Computed values

RbTlCdSe2 (C2/m) by r2SCAN+rVV10 -> nearest neighbours (Cd–Se) 2.66 Å, nearest neighbours (Tl–Se) 2.97 Å, nearest neighbours (Rb–Se) 3.44 Å
C18H17Cl2NO5 (P1) by DFT-HSE06 -> calculated least direct gap 2.44 eV, calculated band gap with spin-orbit coupling 2.44 eV
LaAgSbF (P4/nmm) by r2SCAN shifted to the HSE06 gap -> calculated onset above band gap 0.07 eV, onset of direct absorption at 10 per μm 1.85 eV, direct absorption at 589 nm 32 per μm, efficiency of an ideal solar cell 0.5 μm thick by direct absorption 1.2 %
RhPd2Cu9 (P4/mmm) by DFT-r2SCAN -> electrons per atom (filled shells, Rh 4d) 8.7, band centre from the Fermi level (filled shells, Rh 4d) -2.09 eV, electrons per atom (filled shells, Pd 4d) 9.5, band centre from the Fermi level (filled shells, Pd 4d) -2.98 eV, electrons per atom (filled shells, Cu 3d) 9.8, band centre from the Fermi level (filled shells, Cu 3d) -2.53 eV
TlZrTaO6 (P4_2nm) by r2SCAN shifted to the HSE06 gap -> refractive index at 589 nm (across c) 2.23, refractive index at 589 nm (along c) 2.30
C8H5ClIN3 (Pna2_1) by r2SCAN+rVV10 -> nearest neighbours (C–H) 1.08 Å, nearest neighbours (C–N) 1.33 Å, nearest neighbours (N–N) 1.33 Å, nearest neighbours (C–C) 1.39 Å, nearest neighbours (C–Cl) 1.74 Å, nearest neighbours (C–I) 2.06 Å
C28H24N4O14S6 (P-1) by r2SCAN+rVV10 -> electrons per atom (filled shells, N 2p) 1.8, band centre from the valence band top (filled shells, N 2p) -8.16 eV, electrons per atom (filled shells, S 3p) 3.5, band centre from the valence band top (filled shells, S 3p) -3.35 eV
HoPaSi2O8 (I-4m2) by DFT-HSE06 (remark: 4f levels left out) -> calculated least direct gap 4.92 eV, calculated band gap with spin-orbit coupling 4.62 eV, calculated least direct gap with spin-orbit coupling 4.62 eV
Fe3V2P6O24Te (P1) by r2SCAN+U -> energy above hull 77 meV/atom, density 3.68 g/cm³, formation energy with spin-orbit coupling -2.190 eV/atom
YCrSe3 (Pnma) by DFT-r2SCAN -> bulk over shear modulus 1.69, longitudinal sound speed 4.57 km/s, transverse sound speed 2.63 km/s, mean sound speed 2.92 km/s, Debye temperature 312 K, minimum lattice thermal conductivity 0.71 W/(m K)
Zr3FeCo8 (R3m) by DFT-r2SCAN -> energy of formation -0.18 eV per atom
Sc8C3OS4 (R-3m) by DFT-r2SCAN -> mean Bader basin volume (Sc) 9.8 Å³, mean Bader basin volume (C) 17.9 Å³, mean Bader basin volume (O) 14.5 Å³, mean Bader basin volume (S) 23.0 Å³
K2Fe2O(BO3)2 (P321) by r2SCAN+U -> energy above hull 18 meV/atom, density 2.82 g/cm³
Hf(BH4)4 (P-43m) by DFT-HSE06 -> calculated band gap 6.74 eV
α-PbAlO(BO3) by DFT-r2SCAN -> elastic constant (C11) 87.7 GPa, elastic constant (C12) 38.0 GPa, elastic constant (C13) 84.5 GPa, elastic constant (C22) 242 GPa, elastic constant (C23) 70.9 GPa, elastic constant (C33) 151 GPa
Ba3Pb2(BO3)3Cl (C222_1) by DFT-r2SCAN -> mean Bader basin volume (Ba) 24.3 Å³, mean Bader basin volume (Pb) 22.8 Å³, mean Bader basin volume (B) 1.7 Å³, mean Bader basin volume (O) 16.1 Å³, mean Bader basin volume (Cl) 31.9 Å³